DFT results

Ge10Sc11 in I4/mmm, tetragonal, neutral vacancy on the scandium sublattice / r2SCAN / change of the net moment by a vacancy 0.00 μB